Calculated properties

| formula | system | theory | remark | ¹⁷O quadrupolar coupling constant C_Q [MHz] |
|---|---|---|---|---|
| low-density a-InGaZnO4 (ρ = 4.75 g/cm³) | O atom (bonded to 2 In and 1 Ga; 2.88 Å from the defect) at interstitial H (charge -1; as H on metal; nearest metals Ga at 1.6 Å, Ga at 2.0 Å, Ga at 2.8 Å, Zn at 3.3 Å and In at 3.4 Å) | LAK on r2SCAN geometries | such values missed their lab check; a learned potential made the glass; usually not the lowest form at this charge | 4.16 |